DFT results

crystal; case; method; remark; result
near-interface N vacancy in Al2O3/Al0.25Ga0.75N(0001); 1.5 Å inside Al0.25Ga0.75N from interface 1, Al2O3/Al0.25Ga0.75N on the (0001) Ga face; HSE06 hybrid DFT; "one site in one model; the defect moves or rebonds away from this site; includes a wider rearrangement of the stack; a lower state of another sort isn't counted; an unsure charge correction; this method missed its lab check"; Fermi level position above the Al0.25Ga0.75N VBM where the stable charge state changes between +3 and +1 1.94 eV
near-interface Ga dangling bond (three N neighbours) with an extra O, SiO2 on polar-face Al0.25Ga0.75N; in Al0.25Ga0.75N, 0.6 Å from the metal-polar Al0.25Ga0.75N(0001)/SiO2 interface (no. 1); r2SCAN meta-GGA; "one site in one model; a metastable level in HSE06; a lower structure may be missing; the passivant also bonds to other atoms; the passivant doesn't stay bonded at the defect; the defect moves or rebonds away from this site; the same calculation in HSE06 missed its lab check"; Fermi level position above the Al0.25Ga0.75N VBM where the stable charge state changes between +1 and 0 0.73 eV